YGa2N3 (Cm), at 5 GPa; GGA-PBEsol; cell volume per atom 12.9 Å^3/atom
CuCo2AlO4 (C2/m); GGA-PBEsol; DOS near EF (about ±0.2 eV) 0.335 states/eV per atom
ordered Sn₀.₅Ge₀.₅C₇ (P4̄m2, tetragonal), +1% biaxial strain in the (001) plane; r2SCAN meta-GGA; cell volume per atom 7.8 Å^3/atom
Nb2Ni3Ag (R-3m); DFT-LDA (remark: doubtful); ΔEf 0.09 eV per atom